Calculated properties

According to MACE-MPA-0 (machine-learned potential), Ge₇C [Cm, monoclinic] has a volume per atom of 20 Å³/atom.
At the r2SCAN+D3(BJ)-ATM level, Al₂NP [R3m, rhombohedral] shows a lowest zone-center optical phonon frequency (negative if imaginary) of 161.0 cm⁻¹.
At the SevenNet-0 (machine-learned potential) level, Pb2BiTaO6 [P4/mmm] shows a volume per atom of 16 Å³/atom.
According to PBEsol, Mg4Se3Te [P3m1] (+1.6% uniaxial strain along [1-100], other dimensions held) has an average nearest-neighbor distance ⟨dNN⟩ of 2.606 Å, a shortest Mg–X distance (X in the first shell) of 2.584 Å and a longest Mg–X distance (X = first-shell neighbor) of 2.810 Å.